First-principles data

| Compound | Symmetry | System | Method | Remark | Total energy minus that of the Amm2 configuration in which 54% of pairs are unlike [meV per atom] |
|---|---|---|---|---|---|
| ordered Mg0.375Cd0.625Te | No. 38 | Amm2 ordered phase, 38% dissimilar pairs | DFT-PBEsol | doubtful: it includes the strain energy of another functional's geometry | -0.517 |